First-principles data

TiNi2Si6 (10-10) (P-3m1, No. 164), 9.6 Å film by hybrid DFT (HSE06) -> DOS within ~0.2 eV of EF 0.265 states/eV per atom
α″-Fe8N (101), 16.5 Å film by DFT (r2SCAN) -> workfunction 4.70 eV
In2GaAlSe6 (C2/c, No. 15) by hybrid DFT (HSE06) -> V/N 26.9 Å3/atom
CaRh3Ga2 (P6/mmm, No. 191), Pb_Ga defect, 1 in 12 by mBEEF -> DOS within ~0.4 eV of EF 0.537 states/eV per atom